DFT results

Crystal, Space group, Case, Functional, "n-type Seebeck coefficient S (n = 10²⁰ cm⁻³, T = 300 K, scattering rate ∝ DOS) [μV K⁻¹]", "p-type Seebeck coefficient S (10²⁰ cm⁻³, 300 K, DOS-proportional scattering) [μV K⁻¹]"
cubic ZrAuIn, #216, "temperature: 300, doping: 20", scattering in proportion to the density of states in r2SCAN with spin-orbit coupling, -94, 181
sulvanite Cu₃NbS₄, -, "temperature: 300, doping: 20", scattering in proportion to the density of states in r2SCAN with spin-orbit coupling, -184, 110
monoclinic Tl₂ThTe₃, #12, "temperature: 300, doping: 20", scattering in proportion to the density of states in r2SCAN with spin-orbit coupling, -171, 16
orthorhombic BaSi₂, -, "temperature: 300, doping: 20", scattering in proportion to the density of states in r2SCAN with spin-orbit coupling, -62, 60